Calculated properties

Task: estimate the r²SCAN+rVV10 result for C20H18O (P-1).
Answer: nearest-neighbour bond length d(C–H) 1.08 Å, nearest-neighbour bond length d(C–O) 1.22 Å and closest C–C contact distance 1.35 Å

Q: What does r²SCAN give for Tm2Fe17C3 (R-3m, #166)?
A: The nearest-neighbour bond length d(Fe–C) is 1.88 Å, the closest Fe–Fe contact distance is 2.42 Å and the nearest-neighbour bond length d(Tm–C) is 2.50 Å.

Task: estimate the r²SCAN result for Mg2Au5Ga (Pbam, #55).
Answer: nearest-neighbour bond length d(Au–Ga) 2.68 Å and nearest-neighbour bond length d(Mg–Au) 2.82 Å

Q: What does r²SCAN+rVV10 give for K3TlTh2Se6 (C2/m)?
A: The nearest-neighbour bond length d(Th–Se) is 2.75 Å, the nearest-neighbour bond length d(K–Se) is 3.18 Å and the nearest-neighbour bond length d(Tl–Se) is 3.22 Å.